CaLaNd2Te4 [P4/mmm]
functional: r²SCAN
ratio of the two largest principal plasma energies (smaller/larger): 1
integrated solar absorptance A_sol of an optically flat surface: 55 %
daylight transmittance at a film thickness of 200 nm: 11 %
LSPR quality factor −ε′/ε″ (λ = 555 nm): 0.00
reflectivity R(λ = 555 nm): 7 %
absolute reflectance anisotropy between polarizations at 555 nm: 1 points

tetragonal IrPdPt [P4/nmm]
functional: r2SCAN+rVV10
ratio of the two largest principal plasma energies (smaller/larger): 1
integrated solar absorptance A_sol of an optically flat surface: 19 %
daylight transmittance at a film thickness of 10 nm: 15 %
LSPR quality factor −ε′/ε″ (λ = 633 nm): 1.01
reflectivity R(λ = 633 nm): 78 %
absolute reflectance anisotropy between polarizations at 633 nm: 1 points

orthorhombic Ca6MgNiPt [Immm]
functional: r²SCAN
ratio of the two largest principal plasma energies (smaller/larger): 0.92
integrated solar absorptance A_sol of an optically flat surface: 33 %
daylight transmittance at a film thickness of 10 nm: 46 %
LSPR quality factor −ε′/ε″ (λ = 633 nm): 0.97
reflectivity R(λ = 633 nm): 67 %
absolute reflectance anisotropy between polarizations at 633 nm: 4 points

orthorhombic AsSe (arsenic monoselenide) [Cmcm]
functional: r²SCAN
ratio of the two largest principal plasma energies (smaller/larger): 0.93
integrated solar absorptance A_sol of an optically flat surface: 17 %
daylight transmittance at a film thickness of 10 nm: 33 %
LSPR quality factor −ε′/ε″ (λ = 633 nm): 4.55
reflectivity R(λ = 633 nm): 83 %
absolute reflectance anisotropy between polarizations at 633 nm: 34 points

Tm3As2S3 [I4/mmm]
functional: r2SCAN+rVV10
ratio of the two largest principal plasma energies (smaller/larger): 1
integrated solar absorptance A_sol of an optically flat surface: 48 %
daylight transmittance at a film thickness of 10 nm: 70 %
LSPR quality factor −ε′/ε″ (λ = 1064 nm): 3.26
reflectivity R(λ = 1064 nm): 72 %
absolute reflectance anisotropy between polarizations at 1064 nm: 65 points

PrNdTe2 [P63mc]
functional: r2SCAN+rVV10
ratio of the two largest principal plasma energies (smaller/larger): 1
integrated solar absorptance A_sol of an optically flat surface: 48 %
LSPR quality factor −ε′/ε″ (λ = 800 nm): 0.71
reflectivity R(λ = 800 nm): 63 %
absolute reflectance anisotropy between polarizations at 800 nm: 10 points

tetragonal TaWSe [P4/nmm]
functional: r²SCAN
ratio of the two largest principal plasma energies (smaller/larger): 1
integrated solar absorptance A_sol of an optically flat surface: 42 %
daylight transmittance at a film thickness of 10 nm: 28 %
LSPR quality factor −ε′/ε″ (λ = 633 nm): 0.01
reflectivity R(λ = 633 nm): 55 %
absolute reflectance anisotropy between polarizations at 633 nm: 13 points

monoclinic Sr2Te5Cl2 [P21/c]
functional: r²SCAN
ratio of the two largest principal plasma energies (smaller/larger): 1
integrated solar absorptance A_sol of an optically flat surface: 37 %
daylight transmittance at a film thickness of 10 nm: 68 %
LSPR quality factor −ε′/ε″ (λ = 633 nm): 3.08
reflectivity R(λ = 633 nm): 65 %
absolute reflectance anisotropy between polarizations at 633 nm: 73 points